Calculated properties

compound & symmetry & case & theory & remark & conduction-band effective mass [mₑ] & measured \\
\hline
monoclinic NaN$_{3}$ & - & at 3 GPa & PBEsol+D3(BJ) & - & 1.05 & - \\
In$_{2}$GeSiO$_{7}$ & Cm, monoclinic & -2% biaxial strain in the (010) plane & DFT-PBEsol & - & 0.30 & - \\
ordered In$_{0.5}$Ga$_{0.5}$Se & P6$_{3}$mc, hexagonal & - & PBE+D4 & - & 0.08 & - \\
SrAg$_{4}$PbO$_{4}$ & C2, monoclinic & - & DFT (r2SCAN) & - & 0.76 & - \\
ZrMoO5 & Pm & - & DFT-PBE & doubtful: the k-points may have missed a band edge, or a crossing of bands & 0.81 & - \\
LaScAl$_{2}$O$_{6}$ & R32, rhombohedral & - & DFT (r2SCAN) & - & 2.16 & - \\
wurtzite CdS & P6$_{3}$mc, hexagonal & - & DFT-PBE & - & 0.12 & electron mass = 0.205 m_e (wurtzite, single crystal, exciton magneto-absorption) \\
Ge3Si3N8 & Pm & - & DFT-PBE & - & 0.37 & - \\
ordered W$_{0.5}$Mo$_{0.5}$S$_{2}$ & P$\bar{6}$m2, hexagonal & -3% biaxial strain in the (0001) plane & GFN1-xTB (tight binding) & doubtful: it relaxed to a cell whose proportions differ from the given one's by over 8% & 1.00 & - \\
BaCd$_{2}$PAs & P4mm, tetragonal & - & WC & - & 0.21 & - \\
CsAu$_{3}$O$_{2}$ & P$\bar{3}$m1, trigonal & -1.5% biaxial strain in the (10-10) plane & TPSS & doubtful & 1.81 & - \\
Ta3SbN4O4 & Cm & - & DFT-PBEsol & - & 1.58 & - \\